DFT results

## orthorhombic Zr3HfTi2GeSi2 [Amm2]
DFT-LDA results
remark: doubtful: it includes the strain energy of another functional's geometry
ΔE_mix vs. P-62m Zr3Ti3GeSi2 and P-62m Zr3Hf3GeSi2: 5.934 meV/atom

## orthorhombic Zr3Hf2TiGeSi2 [Amm2]
MS-B86bl results
remark: doubtful: it includes the strain energy of another functional's geometry
ΔE_mix vs. P-62m Zr3Ti3GeSi2 and P-62m Zr3Hf3GeSi2: 4.538 meV/atom